At the r²SCAN level, a substrate-free layer, 0.66 nm thick, parallel to the (0001) plane of niobium disilicide (NbSi2) in P6222, #180 (3-layer slab at 300 K, current in the [10-10] direction) (remark: not checked against measurements) shows a ballistic electrical conductance per unit transverse length of 4.78 G₀/nm, an area-specific ballistic conductance G_bal/A of 0.562 ×10¹⁵ S/m², a ballistic conductance per area normalized to the bulk value of 1.63 and a bulk-normalized conductivity (CRTA, same τ as bulk) of 1.36.